Simulation summary

4H-silicon carbide, complex formed by Mg replacing Si and P replacing C, 4H structure, defect charge 0, electron spin 1/2, C and Si lattice sites both quasicubic, nearly Cs-symmetric / PBEsol on HSE06 geometries / spin population summed over all C atoms: 0.86 electrons / spin population summed over all Mg atoms: 0.04 electrons / spin population summed over all P atoms: 0.02 electrons / spin population summed over all Si atoms: 0.08 electrons